First-principles data

Crystal  System  Functional  Remark  Initial-state average ICOHP of the back bonds to Ag left unbroken, for surface Ag that gains 2 added Cl neighbors [eV]  Mean ICOHP of remaining silver–silver back bonds after the modification at surface Ag attached to 2 added Cl [eV]
silver (100) surface, bare before adsorption, with 6.0 × 10¹⁴ Cl atoms/cm² adsorbed  1.33 nm^2 surface supercell  r2SCAN+rVV10  from a provisional projection  -0.65  -0.58